Calculated properties

r2SCAN+rVV10 gives the etch step (*O)3SiF + HF(g) + HF(g) → (*O)2SiF2 + *OH + HF(g) (HF breaking the Si-O back bond, with a second HF as the proton's relay) on amorphous SiO2 surface with 1.4 free OH/nm² (attack on the 1.66 Å bond of the Si with pre-reaction bonds to F (1.58 Å) and O (1.62, 1.64, 1.66 Å), in a cell of 1.45 nm²) (remark: one patch of a glass that a learned potential made; one site of one small amorphous model; the surface is metastable, as it has a lower form) a lower bound on the wavenumber of the unstable (imaginary) mode at the TS of 570 cm^-1.
PBE0-D3(BJ) predicts that the gas-phase reaction TaCl5 + H2 → TaHCl4 + HCl (remark: not checked against measurements; the saddle lies below the separated products) has a ΔH‡ (298 K), one step, relative to separated reactants of 105.1 kJ/mol and an activation entropy at 298 K and 1 bar for a single step, relative to separated reactants of -110 J/(mol K).
r2SCAN+rVV10 gives wurtzite GaN containing 33.3 at.% lutetium relative to total cations (zero stress, one Ga32Lu16N48 special quasirandom structure (SQS)) (remark: not checked against measurements) an a-axis length of 3.358 Å and a lattice constant c of 5.262 Å.
ωB97M-V/SMD//B3LYP-D4 predicts that the Sn-O hydrolysis step in acidic wet etching of SnO2 (modeled by the Sn(OH)3-OSn(OH)3 cluster) with aqueous H3O⁺ (1 M etchant, +6 explicit H2O, hydrolytic cleavage) (remark: this method missed its lab check; includes the metal's uptake of water; the metal may hold too few waters; forms with a further bridge, which can be much lower, were left out) has a relative electronic energy of the pre-reactive complex (separated reactants set to zero) of -183.1 kJ/mol, an Eel(TS) − ΣE_el(isolated reactants) for Sn–O cleavage of -138.7 kJ/mol and an Eel(product complex) − Eel(separated reactants) of -137.9 kJ/mol.
ωB97M-V/SMD//B3LYP-D4 gives the third intermediate in the aqueous cleavage of the Si-O bond of SiF3-OSi(OH)3 (a cluster model of SiO2) by H2PO4⁻ (3 further explicit waters, etchant at 1 mol/L, associative path; at this point: adduct) a WBI(Si–O_leaving) of 0.56, a net atomic charge of the silicon centre from intrinsic atomic orbitals of 1.93 e and an IAO charge on the leaving O of -1.04 e.
HSE06 (relaxed in HSE06) gives O_i defect in amorphous In-Ga oxide, cation ratio In:Ga = 1:2 (at a site where it rests at charge 0 as a peroxide ion, with O bonded to Ga at 1.90 Å, Ga at 1.97 Å, and O bonded to In at 2.15 Å, In at 2.26 Å) (remark: a learned potential made the glass; not checked against measurements, and a related check on crystals missed; one site in one model) a correlation energy U including structural relaxation of -0.64 eV.
B3LYP-D4/C-PCM gives the first transition state in the aqueous cleavage of the Si-Si bond of Si(OH)2F-SiH3 (a cluster model of silicon) by water (3 further explicit waters, in pure water, associative path; at this point: Si-O forms and H transfer) a distance between the central Si and the leaving Si of 2.353 Å, an absolute value of the imaginary frequency of 196 cm^-1, a forming Si–O bond distance of 1.840 Å and an attack angle relative to the bond to the leaving group of 93 deg.
HSE06 gives the copper–lithium complex (Cu_Zn–Li_i) in wurtzite zinc oxide (space group P63mc) (lowest-energy configuration for each charge state) (remark: not checked against measurements) a transition level ε(+/0) measured from the VBM of 1.65 eV, a dε(+1/0)/dP, referenced to the VBM of 18 meV/GPa and a d[EC − ε(+1/0)]/dP of -1 meV/GPa.
HSE06 (partly with r2SCAN force constants) + T-matrix and Boltzmann transport predicts that titanium replacing boron in zinc blende boron arsenide (uncharged, 1 unpaired e⁻, titanium relaxed to a quasi-interstitial position beside the vacated site, 1E20 defects/cc) (remark: the same calculation in r2SCAN missed its lab check; leaves out scattering by the defect's spin or reorientation; rough, as its electronic state depends on the k-points) has a ⟨τph-def⁻¹⟩ at 1.5 THz (mass difference only) of 0.056 ns⁻¹, a ⟨τph-def⁻¹⟩ at 2 THz (mass difference only) of 0.20 ns⁻¹, a ⟨τph-def⁻¹⟩ at 3 THz (mass difference only) of 1.4 ns⁻¹, a ⟨τph-def⁻¹⟩ at 4 THz (mass difference only) of 9.2 ns⁻¹, a ⟨τph-def⁻¹⟩ at 6 THz (mass difference only) of 13 ns⁻¹ and a ⟨τph-def⁻¹⟩ at 8 THz (mass difference only) of 4.7 ns⁻¹.
CCSD(T)//ωB97X-D3(BJ) predicts that the gas-phase dissociation GeH → Ge + H (remark: not checked against measurements; an atom's spin-orbit lowering may be too small) has a bond cleavage energy at 0 K of 2.79 eV.
HSE06 ΔSCF predicts that a Hf atom (bonded to 2 H at 2.02 Å and 6 O at 2.10 to 2.40 Å; bonded to the added H; 1.4 Å into the monoclinic HfO2 from the interface) at an O vacancy with added 2 H (charge 0; 1.2 Å into the monoclinic HfO2 from the interface) in a stack of monoclinic HfO2(001) on amorphous SiO2 (remark: atoms' shifts narrowly missed their lab check; one small model of the interface; the frozen core made Hf's shifts 21% too large in test molecules) has a shift in the hafnium 4f binding energy from its average in the interior of the monoclinic HfO2 in the structure without the defect of 0.57 eV.
HSE06 gives silicon replacing oxygen in ferroelectric orthorhombic hafnium oxide (Wyckoff 4a site, coordinated by 3 Hf and 1 O, mean neighbour distance 2.21 Å) (remark: the host's gap may be too narrow) a transition level ε(2+/0) measured from the VBM of 4.02 eV, a transition level ε(2+/0) measured down from the CBM of 2.06 eV, a transition level ε(0/2-) measured from the VBM of 4.69 eV and a transition level ε(0/2-) measured down from the CBM of 1.38 eV.